compound, space group, system, functional, remark, result
Al2WO6, "P-31m, #162", electrons, HSE06 + SOC, -, 300 K Seebeck coefficient when doped to 1e+18 carriers per cubic centimeter -726 uV/K; 300 K Seebeck coefficient when doped to 1e+19 carriers per cubic centimeter -527 uV/K; 300 K Seebeck coefficient when doped to 1e+20 carriers per cubic centimeter -331 uV/K; 300 K Seebeck coefficient when doped to 1e+21 carriers per cubic centimeter -150 uV/K
ordered Mg0.25Zn0.75S, "Pm, #6", electrons, HSE06 + SOC, -, 300 K Seebeck coefficient when doped to 1e+18 carriers per cubic centimeter -298 uV/K; 300 K Seebeck coefficient when doped to 1e+19 carriers per cubic centimeter -124 uV/K; 300 K Seebeck coefficient when doped to 1e+20 carriers per cubic centimeter -32 uV/K
Bi2ZnPdO6, "R3, #146", electrons, HSE06 + SOC, -, 300 K Seebeck coefficient when doped to 1e+18 carriers per cubic centimeter -519 uV/K; 300 K Seebeck coefficient when doped to 1e+19 carriers per cubic centimeter -323 uV/K; 300 K Seebeck coefficient when doped to 1e+20 carriers per cubic centimeter -145 uV/K; 300 K Seebeck coefficient when doped to 1e+21 carriers per cubic centimeter -38 uV/K
Sr2SnS4, Ama2, holes, HSE06 + SOC, -, 300 K Seebeck coefficient when doped to 1e+18 carriers per cubic centimeter 646 uV/K; 300 K Seebeck coefficient when doped to 1e+19 carriers per cubic centimeter 449 uV/K; 300 K Seebeck coefficient when doped to 1e+20 carriers per cubic centimeter 258 uV/K; 300 K Seebeck coefficient when doped to 1e+21 carriers per cubic centimeter 95 uV/K
ordered Cd0.2Zn0.8Te, "P3m1, #156", holes, r²SCAN + SOC, -, 300 K Seebeck coefficient when doped to 1e+18 carriers per cubic centimeter 340 uV/K; 300 K Seebeck coefficient when doped to 1e+19 carriers per cubic centimeter 148 uV/K; 300 K Seebeck coefficient when doped to 1e+20 carriers per cubic centimeter 53 uV/K
Ca2ZnWN4, "Pmn2_1, #31", electrons, HSE06 + SOC, -, 300 K Seebeck coefficient when doped to 1e+18 carriers per cubic centimeter -610 uV/K; 300 K Seebeck coefficient when doped to 1e+19 carriers per cubic centimeter -412 uV/K; 300 K Seebeck coefficient when doped to 1e+20 carriers per cubic centimeter -215 uV/K; 300 K Seebeck coefficient when doped to 1e+21 carriers per cubic centimeter -48 uV/K
La2SiO4(CO3), "P-1, #2", electrons, r²SCAN + SOC, "The electrons are so heavy that they may hop rather than move in bands, which the calculation assumes", 300 K Seebeck coefficient when doped to 1e+18 carriers per cubic centimeter -743 uV/K; 300 K Seebeck coefficient when doped to 1e+19 carriers per cubic centimeter -545 uV/K; 300 K Seebeck coefficient when doped to 1e+20 carriers per cubic centimeter -346 uV/K; 300 K Seebeck coefficient when doped to 1e+21 carriers per cubic centimeter -147 uV/K
Ca5Ga2Sb6, Pbam, holes, r²SCAN + SOC, "The undoped crystal's own electrons and holes change the coefficient by 10 μV/K or more up to 10¹⁹ per cm³ at 300 K, up to 10²⁰ at 600 K and up to 10²⁰ at 900 K, and the second set's often at heavier doping and lower temperature too. Those values, of which some even have their sign reversed, hang on the gap, and on giving electrons and holes the same relaxation time. r2SCAN usually makes a gap too narrow. HSE06 gives these bands a gap of 0.30 eV", 300 K Seebeck coefficient when doped to 1e+18 carriers per cubic centimeter 2 uV/K; 300 K Seebeck coefficient when doped to 1e+19 carriers per cubic centimeter 212 uV/K; 300 K Seebeck coefficient when doped to 1e+20 carriers per cubic centimeter 130 uV/K; 300 K Seebeck coefficient when doped to 1e+21 carriers per cubic centimeter 7 uV/K
scandium tantalate (ScTaO4), "Pnc2, #30", electrons, HSE06 + SOC, -, 300 K Seebeck coefficient when doped to 1e+18 carriers per cubic centimeter -568 uV/K; 300 K Seebeck coefficient when doped to 1e+19 carriers per cubic centimeter -371 uV/K; 300 K Seebeck coefficient when doped to 1e+20 carriers per cubic centimeter -185 uV/K; 300 K Seebeck coefficient when doped to 1e+21 carriers per cubic centimeter -73 uV/K
BaAsSe2, "C2, #5", holes, HSE06 + SOC, -, 300 K Seebeck coefficient when doped to 1e+18 carriers per cubic centimeter 586 uV/K; 300 K Seebeck coefficient when doped to 1e+19 carriers per cubic centimeter 393 uV/K; 300 K Seebeck coefficient when doped to 1e+20 carriers per cubic centimeter 231 uV/K; 300 K Seebeck coefficient when doped to 1e+21 carriers per cubic centimeter 97 uV/K
RuAsP, "Pmn2_1, #31", holes, r²SCAN + SOC, "The undoped crystal's own electrons and holes change the coefficient by 10 μV/K or more up to 10¹⁸ per cm³ at 600 K and up to 10¹⁹ at 900 K, and the second set's often at heavier doping and lower temperature too. Those values hang on the gap, and on giving electrons and holes the same relaxation time. r2SCAN usually makes a gap too narrow. HSE06 gives these bands a gap of 0.98 eV", 300 K Seebeck coefficient when doped to 1e+18 carriers per cubic centimeter 495 uV/K; 300 K Seebeck coefficient when doped to 1e+19 carriers per cubic centimeter 305 uV/K; 300 K Seebeck coefficient when doped to 1e+20 carriers per cubic centimeter 162 uV/K; 300 K Seebeck coefficient when doped to 1e+21 carriers per cubic centimeter 87 uV/K
Ca4V2O9, "P-3c1, #165", electrons, HSE06 + SOC, "The electrons are so heavy that they may hop rather than move in bands, which the calculation assumes", 300 K Seebeck coefficient when doped to 1e+18 carriers per cubic centimeter -790 uV/K; 300 K Seebeck coefficient when doped to 1e+19 carriers per cubic centimeter -592 uV/K; 300 K Seebeck coefficient when doped to 1e+20 carriers per cubic centimeter -393 uV/K; 300 K Seebeck coefficient when doped to 1e+21 carriers per cubic centimeter -191 uV/K
Ba2AgBi, Fm-3m, electrons, HSE06 + SOC, -, 300 K Seebeck coefficient when doped to 1e+18 carriers per cubic centimeter -398 uV/K; 300 K Seebeck coefficient when doped to 1e+19 carriers per cubic centimeter -268 uV/K; 300 K Seebeck coefficient when doped to 1e+20 carriers per cubic centimeter -104 uV/K; 300 K Seebeck coefficient when doped to 1e+21 carriers per cubic centimeter -24 uV/K
bismuth oxyselenide (Bi2O2Se), "I4/mmm, #139", holes, HSE06 + SOC, -, 300 K Seebeck coefficient when doped to 1e+18 carriers per cubic centimeter 609 uV/K; 300 K Seebeck coefficient when doped to 1e+19 carriers per cubic centimeter 411 uV/K; 300 K Seebeck coefficient when doped to 1e+20 carriers per cubic centimeter 216 uV/K; 300 K Seebeck coefficient when doped to 1e+21 carriers per cubic centimeter 79 uV/K
NaPdPS4, "I4/mcm, #140", holes, HSE06 + SOC, -, 300 K Seebeck coefficient when doped to 1e+18 carriers per cubic centimeter 535 uV/K; 300 K Seebeck coefficient when doped to 1e+19 carriers per cubic centimeter 338 uV/K; 300 K Seebeck coefficient when doped to 1e+20 carriers per cubic centimeter 158 uV/K; 300 K Seebeck coefficient when doped to 1e+21 carriers per cubic centimeter 50 uV/K
ordered CuGa0.5Al0.5Te2, "I-4, #82", electrons, r²SCAN + SOC, "The undoped crystal's own electrons and holes change the coefficient by 10 μV/K or more up to 10¹⁸ per cm³ at 900 K, and the second set's often at heavier doping and lower temperature too. Those values hang on the gap, and on giving electrons and holes the same relaxation time. r2SCAN usually makes a gap too narrow. HSE06 gives these bands a gap of 1.39 eV", 300 K Seebeck coefficient when doped to 1e+18 carriers per cubic centimeter -386 uV/K; 300 K Seebeck coefficient when doped to 1e+19 carriers per cubic centimeter -200 uV/K; 300 K Seebeck coefficient when doped to 1e+20 carriers per cubic centimeter -84 uV/K; 300 K Seebeck coefficient when doped to 1e+21 carriers per cubic centimeter -36 uV/K
SrAg2MgF6, "P2_1/c, #14", holes, r²SCAN + SOC, "The holes are so heavy that they may hop rather than move in bands, which the calculation assumes", 300 K Seebeck coefficient when doped to 1e+18 carriers per cubic centimeter 795 uV/K; 300 K Seebeck coefficient when doped to 1e+19 carriers per cubic centimeter 597 uV/K; 300 K Seebeck coefficient when doped to 1e+20 carriers per cubic centimeter 399 uV/K; 300 K Seebeck coefficient when doped to 1e+21 carriers per cubic centimeter 200 uV/K
Pb2(BO3)Br, P321, electrons, r²SCAN + SOC, -, 300 K Seebeck coefficient when doped to 1e+18 carriers per cubic centimeter -600 uV/K; 300 K Seebeck coefficient when doped to 1e+19 carriers per cubic centimeter -402 uV/K; 300 K Seebeck coefficient when doped to 1e+20 carriers per cubic centimeter -214 uV/K; 300 K Seebeck coefficient when doped to 1e+21 carriers per cubic centimeter -73 uV/K
Ca4Al6O12Te, I-43m, holes, r²SCAN + SOC, "The holes are so heavy that they may hop rather than move in bands, which the calculation assumes", 300 K Seebeck coefficient when doped to 1e+18 carriers per cubic centimeter 775 uV/K; 300 K Seebeck coefficient when doped to 1e+19 carriers per cubic centimeter 577 uV/K; 300 K Seebeck coefficient when doped to 1e+20 carriers per cubic centimeter 378 uV/K; 300 K Seebeck coefficient when doped to 1e+21 carriers per cubic centimeter 173 uV/K
Ag3CrO4F, "P-43m, #215", holes, HSE06 + SOC, -, 300 K Seebeck coefficient when doped to 1e+18 carriers per cubic centimeter 628 uV/K; 300 K Seebeck coefficient when doped to 1e+19 carriers per cubic centimeter 430 uV/K; 300 K Seebeck coefficient when doped to 1e+20 carriers per cubic centimeter 237 uV/K; 300 K Seebeck coefficient when doped to 1e+21 carriers per cubic centimeter 83 uV/K
Ge2OF2, "C2/m, #12", holes, r²SCAN + SOC, -, 300 K Seebeck coefficient when doped to 1e+18 carriers per cubic centimeter 624 uV/K; 300 K Seebeck coefficient when doped to 1e+19 carriers per cubic centimeter 426 uV/K; 300 K Seebeck coefficient when doped to 1e+20 carriers per cubic centimeter 238 uV/K; 300 K Seebeck coefficient when doped to 1e+21 carriers per cubic centimeter 92 uV/K
Ga5P3Se3, "Pmm2, #25", electrons, HSE06 + SOC, -, 300 K Seebeck coefficient when doped to 1e+18 carriers per cubic centimeter -316 uV/K; 300 K Seebeck coefficient when doped to 1e+19 carriers per cubic centimeter -145 uV/K; 300 K Seebeck coefficient when doped to 1e+20 carriers per cubic centimeter -74 uV/K; 300 K Seebeck coefficient when doped to 1e+21 carriers per cubic centimeter -43 uV/K
Li3CuO3, "P4_2/mnm, #136", electrons, HSE06 + SOC, -, 300 K Seebeck coefficient when doped to 1e+18 carriers per cubic centimeter -629 uV/K; 300 K Seebeck coefficient when doped to 1e+19 carriers per cubic centimeter -431 uV/K; 300 K Seebeck coefficient when doped to 1e+20 carriers per cubic centimeter -240 uV/K; 300 K Seebeck coefficient when doped to 1e+21 carriers per cubic centimeter -89 uV/K
double perovskite Ca2InSbO6, -, electrons, HSE06 + SOC, -, 300 K Seebeck coefficient when doped to 1e+18 carriers per cubic centimeter -374 uV/K; 300 K Seebeck coefficient when doped to 1e+19 carriers per cubic centimeter -186 uV/K; 300 K Seebeck coefficient when doped to 1e+20 carriers per cubic centimeter -56 uV/K